## Sr5Ca2 in C2/c, (001) surface, 5.3 Å film
v2-sregTM results
work function: 2.6 eV